{"formula": "intermetallic Nb2VNi", "sg": "Ama2", "case": "uniaxially strained by -0.8% along [010]", "xc": "PET-MAD-S 1.6 (machine-learned potential)", "volume [Å³/atom]": 15}
{"formula": "C7H11NO5", "sg": "P-1", "case": "+2% uniaxial strain along [010], other dimensions held", "xc": "HSE06+D3(BJ)", "remark": "doubtful", "mean electron effective mass [m_e]": 6.20}
{"formula": "intermetallic Co3Pt4Cu", "sg": "P4/mmm", "xc": "optB88-vdW", "remark": "doubtful: it includes the strain energy of another functional's geometry", "formation energy [eV/atom]": -0.1}
{"formula": "V3GeN", "sg": "Cmcm", "xc": "PBEsol", "density of states within about 0.2 eV of the Fermi level [states/eV per atom]": 0.767}
{"formula": "intermetallic MgMn2Pt9", "sg": "P4/mmm", "xc": "HSE06", "density of states within about 0.4 eV of the Fermi level [states/eV per atom]": 0.531, "spin polarisation near the Fermi level [%]": 5.52, "largest spin moment on one atom [μB]": 4.350}
{"formula": "MgPbPF", "sg": "P4/nmm", "xc": "DD-PBE0", "computed smallest direct gap [eV]": 1.172}
{"formula": "intermetallic TiAg3", "sg": "P4/nmm", "xc": "WC", "density of states within about 0.2 eV of the Fermi level [states/eV per atom]": 0.356}
{"formula": "palladium iron telluride (PdFe2Te4)", "sg": "C2/m", "case": "FM configuration", "xc": "SOGGA11", "computed band gap [eV]": 0.0}
{"formula": "EuAg2GeSi", "sg": "I4mm", "xc": "r²SCAN", "density of states within about 0.2 eV of the Fermi level [states/eV per atom]": 0.985, "spin polarisation near the Fermi level [%]": 72.56, "largest spin moment on one atom [μB]": 6.435}
{"formula": "rubidium chromium tin selenide (RbCrSnSe4)", "sg": "P1", "xc": "PBEsol", "largest spin moment on one atom [μB]": 2.663}
{"formula": "CaCuFeGe2", "sg": "I-4m2", "case": "-1.2% biaxial strain in the (001) plane", "xc": "optB88-vdW", "remark": "not the ground state", "computed band gap [eV]": 0.0}
{"formula": "NbMoMgC", "sg": "P-3m1", "xc": "HSE06", "computed band gap [eV]": 0.0}
{"formula": "lithium silver tin nitride (LiAgSnN2)", "sg": "P-4m2", "xc": "LDA", "elastic constant C44 [GPa]": 28.98, "Poisson's ratio (Hill average)": 0.313, "longitudinal speed of sound in a polycrystal [km/s]": 5.105, "transverse speed of sound in a polycrystal [km/s]": 2.664, "elastic Debye temperature [K]": 372.3}
{"formula": "intermetallic Ru3Rh3Al2", "sg": "Pmmm", "xc": "HSE06", "lowest optical phonon at the zone centre (negative if imaginary) [cm⁻¹]": -86.63}
{"formula": "hafnium aluminum nitride (HfAlN)", "sg": "P4/nmm", "xc": "HSE06", "density of states within about 0.2 eV of the Fermi level [states/eV per atom]": 0.241, "shear modulus (Hill average) [GPa]": 99.35, "Young's modulus (Hill average) [GPa]": 240.0, "elastic constant C11 [GPa]": 351.6, "elastic constant C12 [GPa]": 136.0, "elastic constant C13 [GPa]": 65.52}
{"formula": "C5FeS5", "sg": "C2/c", "xc": "rVV10", "volume [Å³/atom]": 22}